Calculated properties

Calculations on ordered ZnS$_{0.1}$Te$_{0.9}$ in Cm, No. 8 with vdW-DF3-opt1 (remark: doubtful: it includes the strain energy of another functional's geometry) yield an E$_{form}$ of -0.42 eV per atom.
Calculations on Se$_{3}$SiY$_{4}$ in I4/mmm, No. 139 with MACE-MPA-0 (machine-learned potential) yield an E$_{form}$ of -1.61 eV per atom.
With r2SCAN, we obtain for ordered Hf$_{0.25}$Zr$_{0.75}$N in P4/mmm, No. 123 an E$_{form}$ of -1.93 eV per atom.
With r2SCAN+SOC, we obtain for CuRu$_{4}$Zr$_{5}$ in P4/mmm, No. 123 (remark: doubtful: it includes the strain energy of another functional's geometry) an E$_{form}$ of -0.60 eV per atom.
Calculations on ClIZr in C2/m, No. 12 with mBEEF (remark: doubtful: it includes the strain energy of another functional's geometry) yield an E$_{form}$ of -1.44 eV per atom.
With PBEsol, we obtain for Cd$_{2}$HgSe$_{4}$Sn in I$\bar{4}$, No. 82 an E$_{form}$ of -0.34 eV per atom.
Calculations on Y3Ru2Zn in P4/mmm with PET-OMat-S (machine-learned potential) yield an E$_{form}$ of -0.36 eV per atom.
With vdW-DF3-opt2, we obtain for RuB in Immm (remark: doubtful: it includes the strain energy of another functional's geometry) an E$_{form}$ of -0.30 eV per atom.
With r2SCAN, we obtain for MgPb$_{3}$S$_{2}$SeTe in I4mm, No. 107 an E$_{form}$ of -0.75 eV per atom.
Calculations on Ta3V3Co10 in Imm2 with r2SCAN yield an E$_{form}$ of -0.02 eV per atom.
With HSE06, we obtain for Fr$_{2}$NbRbTe$_{4}$ in I$\bar{4}$2m, No. 121 an E$_{form}$ of -0.89 eV per atom.
Calculations on an ultrathin sheet of TiS$_{3}$ (titanium trisulfide) in Cmcm, No. 63 (1 layer) with revTPSS (remark: doubtful: it includes the strain energy of another functional's geometry) yield an E$_{form}$ of -1.04 eV per atom.
With PBEsol, we obtain for La$_{3}$N$_{2}$O$_{3}$Sc in Cm, No. 8 an E$_{form}$ of -2.50 eV per atom.
With r2SCAN, we obtain for Hf$_{10}$NiPd in C2/m, No. 12 an E$_{form}$ of -0.10 eV per atom.
Calculations on Cu$_{2}$GeSSe$_{2}$ in Cmc2$_{1}$, No. 36 with PBEsol yield an E$_{form}$ of -0.25 eV per atom.
With r2SCAN, we obtain for Cu$_{12}$W$_{2}$Zn in C2/m, No. 12 an E$_{form}$ of 0.15 eV per atom.
Calculations on ordered CdSn$_{0.5}$Ge$_{0.5}$PAs in C2, No. 5 with r2SCAN yield an E$_{form}$ of -0.17 eV per atom.
Calculations on ordered In$_{0.75}$Al$_{0.25}$As$_{0.875}$Sb$_{0.125}$ in P3m1, No. 156 with OFR2 yield an E$_{form}$ of -0.31 eV per atom.
Calculations on Hf5ZrSi3 in Amm2 with TM yield an E$_{form}$ of -0.80 eV per atom.
With PBEsol, we obtain for ordered Ba$_{3.5}$Sr$_{0.5}$PbTe$_{5}$ in Amm2, No. 38 an E$_{form}$ of -1.45 eV per atom.
Calculations on ordered InP$_{0.5}$Sb$_{0.5}$ in P$\bar{3}$m1, No. 164 with r2SCAN+D3(BJ) yield an E$_{form}$ of -0.08 eV per atom.
Calculations on ordered Cs$_{2}$SeTe$_{0.5}$S$_{1.5}$ in P1, No. 1 with r2SCAN yield an E$_{form}$ of -0.96 eV per atom.
With r2SCAN, we obtain for Hf$_{2}$Mg$_{3}$Pd$_{6}$Ti in Cmmm, No. 65 an E$_{form}$ of -0.68 eV per atom.
With SevenNet-l3i5+D3(BJ) (machine-learned potential), we obtain for In2Se5 in C2/m an E$_{form}$ of -0.32 eV per atom.